Simulation summary

formula	space group	system	method	remark	result	lab value
Sc2TeSe3	P1	-	r²SCAN+SOC	-	volume per atom 26.2 Å³ per atom	-
Ge3Sn6C	R3m	-	DFT-PBEsol	-	volume per atom 27.2 Å³ per atom	-
Ga2SiS	I-42d	[100] axis strained uniaxially by -1%	DFT (r2SCAN)	-	strain-induced change in total energy 0.465 meV per atom; uniaxial stress (+ tensile, − compressive) -0.685 GPa	-
Au2CrO2	P-3m1	ε_biax = +1% in the (0001) plane, all other strains zero	DFT (LDA)	doubtful	average DOS within approximately ±0.2 eV of the Fermi level 0.485 states/eV per atom	-
Mo4S3SeTe4	P3m1	-1.6% biaxial strain in the (0001) plane	rVV10	without LO-TO splitting	highest optical phonon frequency at Γ 414 1/cm	-
Fr2MnI2Cl4	I4/mmm	(001) in-plane biaxial strain of +0.5%	DFT (r2SCAN)	doubtful: the gap is so narrow that the bands may be crossed or inverted	calculated bandgap energy 0.03 eV	-
AlGa2AsO7	Cm	-	optB88-vdW	doubtful: it includes the strain energy of another functional's geometry	ΔE_f -2.04 eV atom⁻¹	-
TiZn5	Cmmm	cell parameters taken from HfZn5	r²SCAN+SOC	-	calculated bandgap energy 0.00 eV	-
Mn3Ni2	Immm	-	hybrid DFT (HSE06)	doubtful	ΔE_f -0.01 eV atom⁻¹	-
Ag2Se	P212121	-	SCAN+rVV10	-	ΔE_f -0.08 eV atom⁻¹	formation enthalpy -9 kcal/mol (298 K)
Ga5As3Sb2	I-4m2	-	DFT (r2SCAN)	-	wavenumber of the lowest-lying optical phonon at the Brillouin zone centre (negative if imaginary) 50.44 1/cm; direction-averaged lattice contribution to the thermal conductivity at 300 K 20.38 W m-1 K-1; in-plane (⊥ c) lattice thermal conductivity at 300 K 23.25 W m-1 K-1; lattice thermal conductivity (κ_xx + κ_yy + κ_zz)/3 at 300 K with one isotope per element 20.79 W m-1 K-1	-
Ti3Te2	I4/mmm	-	DFT (LDA)	-	average DOS within approximately ±0.4 eV of the Fermi level 0.892 states/eV per atom	-